Simulation summary

formula	symmetry	functional	result
Ti4GeC2	Cmcm, #63	r2SCAN meta-GGA	number of electrons in occupied 2p states per C atom 3.4; occupied C 2p band centre relative to EF -3.31 eV
C9H11N3O4	P21	r2SCAN+rVV10	number of electrons in occupied 2p states per C atom 2.4; occupied C 2p band center relative to the valence band maximum -5.64 eV; number of electrons in occupied 1s states per H atom 0.5; occupied H 1s band center relative to the valence band maximum -7.14 eV; number of electrons in occupied 2p states per O atom 4.6; occupied O 2p band center relative to the valence band maximum -3.99 eV
CuIn2	Fddd, #70	r2SCAN meta-GGA	number of electrons in occupied 3d states per Cu atom 9.7; occupied Cu 3d band centre relative to EF -3.56 eV; number of electrons in occupied 5s states per In atom 1.2; occupied In 5s band centre relative to EF -5.21 eV; number of electrons in occupied 5p states per In atom 2.0; occupied In 5p band centre relative to EF -3.77 eV
FePt8Cu2	C2/m, #12	r2SCAN meta-GGA	number of electrons in occupied 3d states per Fe atom 6.4; occupied Fe 3d band centre relative to EF -4.10 eV; number of electrons in occupied 5d states per Pt atom 9.0; occupied Pt 5d band centre relative to EF -3.48 eV; number of electrons in occupied 3d states per Cu atom 9.7; occupied Cu 3d band centre relative to EF -2.38 eV
La6Rh3Zn	P21/m	r2SCAN meta-GGA	number of electrons in occupied 5d states per La atom 2.1; occupied La 5d band centre relative to EF -1.84 eV; number of electrons in occupied 4f states per La atom 0.2; occupied La 4f band centre relative to EF -2.05 eV; number of electrons in occupied 4d states per Rh atom 8.3; occupied Rh 4d band centre relative to EF -2.74 eV
YbCu2Si2	I4/mmm, #139	r2SCAN meta-GGA	number of electrons in occupied 5d states per Yb atom 2.2; occupied Yb 5d band centre relative to EF -4.03 eV; number of electrons in occupied 4f states per Yb atom 13.6; occupied Yb 4f band centre relative to EF -0.34 eV; number of electrons in occupied 3d states per Cu atom 9.7; occupied Cu 3d band centre relative to EF -3.76 eV
ScZrMnSi2	C2/m	r2SCAN meta-GGA	number of electrons in occupied 3d states per Sc atom 1.9; occupied Sc 3d band centre relative to EF -2.18 eV; number of electrons in occupied 4d states per Zr atom 3.2; occupied Zr 4d band centre relative to EF -1.95 eV; number of electrons in occupied 3d states per Mn atom 5.8; occupied Mn 3d band centre relative to EF -2.79 eV
K7Nb(SO4)6	R-3, #148	r2SCAN meta-GGA	number of electrons in occupied 3p states per K atom 6.0; occupied K 3p band center relative to the valence band maximum -10.72 eV; number of electrons in occupied 4d states per Nb atom 2.6; occupied Nb 4d band center relative to the valence band maximum -4.76 eV; number of electrons in occupied 3p states per S atom 1.2; occupied S 3p band center relative to the valence band maximum -5.72 eV